DFT results

Compound	Space group	Theory	Remark	Result
Ge8S4Te3Se	Cm	HSE06	doubtful: it includes the strain energy of another functional's geometry	energy of mixing from Ge2SSe and Ge2STe in the Pmn21 structure 5.032 meV/atom
Ge4S2TeSe	Pc	rev-vdW-DF2	-	energy of mixing from Ge2SSe and Ge2STe in the Pmn21 structure 7.385 meV/atom; hole mass (harmonic mean over directions) 0.251 m_e
Ge8S4TeSe3	Cm	rev-vdW-DF2	-	energy of mixing from Ge2SSe and Ge2STe in the Pmn21 structure 5.964 meV/atom; hole mass (harmonic mean over directions) 0.308 m_e